Relaxed structures from a DFT study of Cd on In's site at the In core of the 30° Shockley partial in InP (F-43m)

They can include metastable forms and reference structures, such as a clean host or a free molecule. Learned potentials proposed many of the starting structures, and made any amorphous part.

The defect in the dipole's cell (CdIn287P288, charge -1), relaxed in r2SCAN:
576
Lattice="22.3452 -20.4671 0.9988 21.172 20.4671 -0.9253 0 0 16.707" pbc="T T T"
P 13.006 9.789 -0.404
In 27.553 7.216 -0.257
P 27.511 9.777 -0.257
In 15.435 10.633 -0.274
In 29.907 10.64 -0.341
P 17.896 6.387 -0.226
P 25.145 6.369 -0.196
In 20.317 7.225 -0.191
P 20.285 9.781 -0.206
In 22.7 10.626 -0.203
P 15.466 13.192 -0.247
P 22.699 13.184 -0.162
In 17.889 14.044 -0.171
In 25.104 14.035 -0.198
In 25.23 3.808 -0.135
P 17.964 16.601 -0.077
P 25.13 16.592 -0.114
In 20.386 17.47 -0.056
In 15.86 0.442 0.035
In 22.945 0.409 0.026
P 13.522 -0.48 0.14
In 27.994 -2.943 0.238
In 13.549 -3.036 0.294
P 30.53 -7.225 0.393
P 32.967 -3.738 0.37
In 11.176 -6.569 0.485
In 32.948 -6.307 0.484
P 11.226 -4.052 0.495
P 8.736 -7.283 0.621
In 6.346 -3.005 0.739
In 35.401 -2.929 0.85
P 6.395 -0.441 0.873
In 4.061 0.471 0.994
P 42.964 -0.439 1.1
In 40.566 0.423 1.167
P 4.408 3.005 1.246
P 35.61 -0.397 1.28
In 6.859 3.836 1.306
P 6.922 6.391 1.421
In 35.907 3.875 1.515
P 9.976 -0.637 1.632
P 35.966 6.431 1.556
In 9.36 7.211 1.617
P 11.893 2.922 1.719
P 33.509 3.11 1.678
In 31.142 7.281 1.697
P 31.129 9.832 1.731
In 11.795 10.678 1.665
In 14.304 3.826 1.845
P 14.245 6.383 1.764
P 28.756 6.394 1.832
P 16.655 9.786 1.825
In 26.312 10.625 1.838
In 28.84 3.825 1.859
P 21.526 6.375 1.904
In 16.671 7.228 1.852
In 23.941 7.218 1.892
P 23.904 9.778 1.883
In 19.075 10.632 1.881
P 19.092 13.191 1.92
P 26.304 13.184 1.876
In 21.506 14.044 1.936
P 31.246 -0.483 1.968
P 19.184 2.975 1.954
P 26.433 2.965 1.959
In 21.602 3.818 1.968
P 21.567 16.603 2.029
In 23.976 17.469 2.001
P 24.168 -0.44 2.118
In 12.245 0.411 2.144
In 19.348 0.425 2.135
In 26.581 0.401 2.054
P 16.945 -0.427 2.186
P 19.528 -17.484 2.297
In 21.933 -16.62 2.25
P 22.005 -14.062 2.336
In 24.419 -13.21 2.342
In 21.995 -6.392 2.339
P 21.928 -3.838 2.264
In 17.103 -2.981 2.3
In 24.345 -2.989 2.267
In 33.472 0.634 2.328
In 17.193 -13.198 2.397
P 24.445 -10.652 2.372
P 17.2 -10.641 2.427
In 19.608 -9.795 2.376
In 26.866 -9.804 2.417
P 19.583 -7.239 2.359
P 26.856 -7.249 2.385
In 14.752 -6.406 2.448
P 14.708 -3.848 2.409
P 29.237 -3.837 2.352
In 31.662 -2.93 2.413
In 29.278 -6.384 2.46
In 9.963 -3.103 2.478
P 31.728 -10.683 2.562
In 12.373 -9.822 2.566
P 12.356 -7.269 2.61
P 34.162 -7.218 2.601
In 7.532 -6.436 2.717
In 36.595 -6.396 2.829
P 7.56 -3.883 2.777
In 7.827 0.431 2.803
P 36.657 -3.839 2.919
In 39.101 -3.006 3.017
P 2.977 -0.438 3.101
P 39.367 -0.457 3.235
In 0.587 0.436 3.161
In 36.968 0.372 3.344
P 8.136 2.931 3.378
P 37.094 2.958 3.568
In 10.593 3.728 3.746
P 10.585 6.311 3.728
In 34.767 7.26 3.661
In 32.37 3.969 3.794
P 32.34 6.505 3.79
In 13.002 7.215 3.834
P 13.006 9.787 3.773
In 29.924 10.656 3.83
In 27.555 7.238 3.917
P 27.521 9.797 3.92
In 15.431 10.638 3.903
P 15.456 13.2 3.929
P 15.527 2.97 3.97
P 30.028 2.952 3.95
In 17.956 3.816 4.027
In 25.226 3.816 4.031
P 17.889 6.374 3.952
P 25.15 6.377 3.98
In 20.31 7.22 3.986
P 20.287 9.78 3.97
In 22.702 10.631 3.974
P 22.715 13.192 4.013
In 17.88 14.043 4.01
In 25.124 14.051 3.978
In 30.142 0.357 4.086
P 22.816 2.97 4.066
P 17.944 16.6 4.111
P 25.191 16.615 4.061
In 20.363 17.465 4.126
P 20.578 -0.438 4.211
P 27.733 -0.449 4.198
In 15.661 0.425 4.237
In 22.975 0.417 4.193
P 23.131 -17.473 4.336
In 25.55 -16.61 4.341
In 20.722 -2.989 4.347
In 18.31 -16.632 4.394
P 25.629 -14.054 4.435
In 20.793 -13.21 4.429
P 23.208 -7.243 4.436
In 18.377 -6.396 4.45
P 18.318 -3.841 4.381
P 25.566 -3.844 4.377
In 27.991 -2.988 4.411
P 13.22 -0.436 4.37
P 18.387 -14.067 4.473
In 28.053 -13.206 4.502
P 20.812 -10.649 4.463
P 28.092 -10.646 4.518
In 15.998 -9.803 4.526
In 23.227 -9.799 4.457
P 15.974 -7.25 4.519
In 25.63 -6.397 4.461
In 13.476 -2.987 4.476
P 13.6 -10.66 4.621
In 30.52 -9.791 4.63
P 30.534 -7.222 4.568
P 32.998 -3.742 4.555
In 11.113 -6.361 4.671
In 32.956 -6.315 4.666
P 11.058 -3.768 4.689
P 8.731 -7.255 4.796
In 6.434 -2.998 4.907
In 35.456 -2.974 5.024
P 6.74 -0.438 4.997
In 4.295 0.429 5.136
In 33.6 0.657 5.123
P 42.885 -0.442 5.29
In 40.492 0.428 5.367
P 4.446 2.984 5.412
P 35.847 -0.476 5.482
In 6.884 3.819 5.463
P 6.934 6.38 5.585
In 35.947 3.892 5.675
P 35.976 6.443 5.739
In 9.365 7.209 5.787
In 11.797 10.674 5.843
P 11.841 2.887 5.926
P 33.561 3.109 5.86
P 14.23 6.359 5.945
In 31.137 7.291 5.894
P 31.125 9.838 5.91
In 14.274 3.795 6.033
In 28.82 3.82 6.016
P 28.754 6.386 5.997
In 16.659 7.217 6.027
P 16.649 9.777 5.997
In 26.309 10.621 6.017
P 19.191 2.975 6.129
P 26.418 2.968 6.13
In 21.606 3.819 6.145
P 21.526 6.375 6.08
In 23.94 7.217 6.066
P 23.901 9.776 6.06
In 19.072 10.626 6.055
P 19.095 13.185 6.091
P 26.297 13.177 6.059
In 21.508 14.044 6.106
P 31.48 -0.379 6.188
P 21.575 16.603 6.192
In 23.983 17.479 6.157
P 16.966 -0.437 6.283
P 24.149 -0.444 6.305
In 19.363 0.424 6.271
In 26.547 0.412 6.271
In 21.919 -16.615 6.429
P 19.512 -17.48 6.473
P 22 -14.057 6.513
In 24.413 -13.197 6.519
P 24.447 -10.64 6.548
P 19.582 -7.236 6.543
In 21.995 -6.392 6.521
P 14.709 -3.858 6.535
P 21.927 -3.838 6.45
P 29.263 -3.811 6.53
In 17.102 -2.99 6.456
In 24.343 -2.993 6.451
In 17.203 -13.191 6.574
P 17.203 -10.635 6.612
In 19.61 -9.792 6.557
In 26.87 -9.792 6.597
P 26.869 -7.233 6.562
In 14.757 -6.414 6.606
In 29.295 -6.37 6.636
In 31.689 -2.898 6.573
In 12.102 0.403 6.565
P 31.73 -10.685 6.737
In 12.372 -9.829 6.702
P 12.358 -7.278 6.699
P 34.164 -7.224 6.782
In 7.526 -6.452 6.906
In 9.926 -3.102 6.918
In 36.596 -6.402 7.02
P 7.527 -3.903 6.999
P 36.651 -3.847 7.13
In 39.086 -2.993 7.207
P 3.008 -0.425 7.189
In 7.682 0.448 7.231
In 0.611 0.437 7.276
P 39.32 -0.442 7.459
In 36.925 0.449 7.6
P 8.091 2.967 7.58
P 9.932 -0.628 7.743
P 37.099 3.007 7.758
In 34.757 7.277 7.84
In 10.561 3.747 7.943
In 32.362 3.904 7.95
P 10.576 6.324 7.908
P 13.008 9.786 7.95
P 32.348 6.461 7.959
In 12.998 7.216 8.012
In 29.907 10.637 8.012
P 15.555 2.975 8.143
P 29.996 3.002 8.125
P 17.894 6.388 8.127
In 27.551 7.211 8.095
P 20.284 9.782 8.147
P 27.511 9.772 8.096
In 15.436 10.631 8.08
P 15.469 13.19 8.106
In 30.189 0.452 8.213
P 22.812 2.967 8.246
In 17.97 3.836 8.198
In 25.224 3.813 8.219
P 25.142 6.371 8.158
In 20.315 7.226 8.162
In 22.698 10.627 8.151
P 22.698 13.185 8.191
In 17.891 14.043 8.183
In 25.103 14.038 8.155
P 25.129 16.593 8.24
P 27.789 -0.43 8.349
P 17.968 16.6 8.277
In 20.389 17.47 8.298
P 20.536 -0.432 8.395
In 15.858 0.442 8.388
In 22.946 0.412 8.381
P 23.139 -17.473 8.501
In 25.56 -16.612 8.499
In 20.705 -2.984 8.525
P 13.52 -0.481 8.494
In 18.326 -16.62 8.581
P 25.633 -14.056 8.599
In 20.798 -13.205 8.61
P 20.819 -10.646 8.64
In 23.233 -9.795 8.636
P 23.218 -7.238 8.613
In 18.364 -6.39 8.629
In 25.638 -6.389 8.638
P 18.295 -3.832 8.56
P 25.581 -3.834 8.554
In 13.548 -3.037 8.648
In 28.006 -2.973 8.591
P 18.392 -14.059 8.653
In 28.061 -13.218 8.668
P 28.093 -10.654 8.691
In 15.983 -9.797 8.705
P 15.955 -7.238 8.701
P 30.53 -7.225 8.747
P 32.978 -3.742 8.727
P 13.573 -10.63 8.8
In 30.519 -9.796 8.806
In 11.175 -6.571 8.838
In 32.952 -6.317 8.841
P 11.226 -4.053 8.849
P 8.736 -7.285 8.974
In 6.346 -3.005 9.093
In 35.417 -2.926 9.203
P 6.394 -0.441 9.227
In 4.06 0.471 9.348
P 42.97 -0.44 9.453
In 40.574 0.424 9.519
P 35.627 -0.395 9.625
P 4.408 3.005 9.6
In 6.859 3.836 9.659
P 6.922 6.391 9.775
In 35.921 3.882 9.869
P 35.968 6.436 9.911
P 9.976 -0.638 9.986
P 33.517 3.132 10.038
In 9.36 7.21 9.971
In 11.797 10.673 10.018
P 11.892 2.921 10.072
P 14.245 6.382 10.119
In 31.143 7.281 10.059
P 31.128 9.831 10.085
In 14.304 3.826 10.199
In 28.832 3.817 10.247
P 28.759 6.383 10.179
In 16.671 7.228 10.206
In 23.938 7.219 10.247
P 16.654 9.785 10.179
P 23.903 9.778 10.236
In 19.075 10.633 10.235
In 26.31 10.627 10.189
P 26.303 13.185 10.228
P 31.269 -0.447 10.333
P 19.183 2.975 10.307
P 26.428 2.968 10.312
In 21.6 3.82 10.323
P 21.524 6.376 10.257
P 19.092 13.191 10.275
In 21.506 14.045 10.29
In 26.589 0.412 10.439
P 21.567 16.603 10.384
In 23.976 17.47 10.355
P 16.944 -0.428 10.538
P 24.18 -0.439 10.466
In 12.244 0.41 10.498
In 19.346 0.426 10.488
In 21.935 -16.618 10.603
P 21.931 -3.835 10.617
In 24.349 -2.989 10.628
P 19.531 -17.482 10.65
P 22.006 -14.06 10.689
In 24.421 -13.208 10.695
P 24.446 -10.649 10.726
In 19.609 -9.793 10.73
P 19.585 -7.237 10.712
P 26.859 -7.244 10.74
In 21.998 -6.39 10.694
P 29.237 -3.832 10.715
In 17.102 -2.981 10.653
In 33.518 0.665 10.687
In 17.196 -13.195 10.751
P 17.202 -10.639 10.78
In 26.867 -9.801 10.771
In 14.751 -6.406 10.802
In 29.283 -6.386 10.817
P 14.708 -3.848 10.763
In 9.963 -3.103 10.832
In 31.66 -2.939 10.753
P 31.728 -10.684 10.916
In 12.372 -9.823 10.921
P 12.355 -7.271 10.963
P 34.166 -7.224 10.954
In 7.532 -6.437 11.07
P 7.559 -3.884 11.13
In 36.598 -6.398 11.182
In 7.826 0.431 11.157
P 36.662 -3.841 11.273
In 39.105 -3.007 11.371
P 2.977 -0.437 11.456
In 0.587 0.436 11.516
P 39.377 -0.459 11.586
In 36.982 0.373 11.695
P 8.136 2.931 11.731
P 37.097 2.959 11.923
In 34.768 7.261 12.019
In 10.593 3.727 12.099
P 10.585 6.31 12.082
P 32.341 6.508 12.149
P 13.007 9.786 12.128
In 32.372 3.972 12.164
In 13.002 7.215 12.189
In 29.924 10.656 12.185
P 15.527 2.97 12.324
P 30.029 2.96 12.322
P 17.889 6.374 12.306
P 25.15 6.376 12.331
In 20.31 7.22 12.342
In 27.554 7.24 12.265
P 20.287 9.779 12.324
P 27.52 9.799 12.268
In 15.431 10.638 12.257
In 22.702 10.631 12.329
P 15.455 13.2 12.284
In 25.124 14.051 12.332
P 22.815 2.97 12.417
In 17.956 3.816 12.382
In 25.225 3.814 12.399
P 22.715 13.192 12.367
In 17.879 14.043 12.365
P 25.191 16.614 12.414
In 22.977 0.417 12.545
In 30.147 0.368 12.49
P 17.944 16.6 12.467
In 20.362 17.465 12.48
P 20.579 -0.437 12.56
P 27.739 -0.445 12.566
In 15.661 0.425 12.59
P 23.131 -17.473 12.69
In 18.313 -16.631 12.748
In 25.55 -16.61 12.695
P 18.318 -3.841 12.734
P 25.568 -3.842 12.735
In 20.722 -2.989 12.701
P 13.22 -0.435 12.723
P 18.389 -14.066 12.826
P 25.629 -14.054 12.788
In 20.794 -13.209 12.783
P 20.813 -10.649 12.816
In 23.228 -9.798 12.811
P 23.21 -7.241 12.79
In 18.378 -6.395 12.803
In 25.631 -6.395 12.819
In 13.476 -2.987 12.83
In 27.992 -2.983 12.783
In 28.053 -13.205 12.855
P 28.092 -10.645 12.871
In 15.999 -9.802 12.88
P 15.974 -7.249 12.873
P 30.534 -7.22 12.925
P 32.993 -3.741 12.897
P 13.6 -10.659 12.976
In 30.519 -9.789 12.984
In 11.113 -6.361 13.025
In 32.956 -6.313 13.013
P 11.058 -3.768 13.042
P 8.731 -7.255 13.15
In 6.434 -2.998 13.261
In 35.453 -2.973 13.373
P 6.74 -0.438 13.351
In 4.295 0.429 13.491
In 33.598 0.631 13.478
P 42.883 -0.442 13.645
In 40.49 0.427 13.724
P 35.856 -0.477 13.826
P 4.446 2.984 13.766
In 6.884 3.819 13.817
P 6.934 6.381 13.938
In 35.939 3.888 14.029
P 35.977 6.441 14.094
In 9.365 7.21 14.14
P 33.561 3.092 14.217
In 11.795 10.677 14.195
P 11.841 2.887 14.28
P 14.231 6.36 14.3
P 28.749 6.404 14.343
In 31.136 7.293 14.256
P 31.127 9.841 14.265
In 14.275 3.796 14.387
In 28.823 3.839 14.4
P 21.528 6.374 14.433
In 16.659 7.217 14.381
In 23.943 7.216 14.421
P 16.649 9.777 14.352
P 23.902 9.775 14.412
In 19.072 10.626 14.41
In 26.31 10.62 14.369
P 19.094 13.185 14.446
P 26.298 13.176 14.412
P 31.505 -0.365 14.535
P 19.192 2.975 14.482
P 26.422 2.962 14.484
In 21.608 3.817 14.5
In 21.508 14.044 14.46
P 21.574 16.603 14.547
In 23.983 17.478 14.512
P 16.968 -0.437 14.635
In 19.365 0.424 14.623
P 24.145 -0.444 14.653
In 26.552 0.4 14.663
P 19.511 -17.481 14.828
In 21.919 -16.616 14.783
P 21.926 -3.839 14.803
In 17.103 -2.989 14.809
In 24.342 -2.991 14.812
P 22 -14.058 14.866
In 17.203 -13.192 14.927
In 24.413 -13.197 14.873
P 24.447 -10.641 14.902
In 19.61 -9.793 14.91
P 19.581 -7.237 14.896
P 26.87 -7.233 14.917
In 21.994 -6.393 14.875
P 14.71 -3.857 14.889
P 29.265 -3.803 14.892
In 31.686 -2.866 14.912
In 12.103 0.403 14.919
P 17.203 -10.636 14.965
In 26.87 -9.791 14.951
In 14.757 -6.413 14.959
In 29.294 -6.359 14.993
P 31.729 -10.685 15.09
In 12.373 -9.827 15.056
P 12.359 -7.276 15.052
P 34.16 -7.22 15.134
In 7.526 -6.452 15.259
In 9.927 -3.101 15.271
In 36.592 -6.4 15.373
P 7.528 -3.903 15.352
P 36.644 -3.845 15.483
P 3.007 -0.426 15.543
In 39.08 -2.992 15.561
In 0.609 0.436 15.631
In 7.683 0.448 15.584
P 39.309 -0.441 15.814
P 8.091 2.967 15.934
In 36.909 0.448 15.958
P 9.933 -0.628 16.097
P 37.094 3.005 16.113
In 34.759 7.281 16.193
In 10.562 3.747 16.296
In 32.334 3.897 16.301
P 10.576 6.325 16.261
P 32.358 6.461 16.312
In 12.998 7.219 16.365
Cd 30.191 0.474 16.545
P 15.556 2.975 16.497
P 29.989 3.014 16.47
P 22.815 2.965 16.599
In 17.971 3.835 16.552
P 20.534 -0.433 16.748
P 27.795 -0.425 16.712
P 23.138 -17.474 16.855
In 18.321 -16.623 16.935
In 25.559 -16.613 16.853
P 18.295 -3.833 16.913
P 25.577 -3.844 16.908
In 20.704 -2.984 16.878
P 18.391 -14.061 17.006
P 25.632 -14.056 16.953
In 20.795 -13.208 16.964
In 28.06 -13.218 17.021
P 28.092 -10.655 17.045
P 20.817 -10.649 16.994
In 23.23 -9.799 16.99
P 23.213 -7.244 16.966
In 18.364 -6.39 16.982
In 25.632 -6.393 16.992
In 15.985 -9.795 17.058
P 15.956 -7.237 17.054
P 13.576 -10.626 17.153
In 30.518 -9.794 17.158
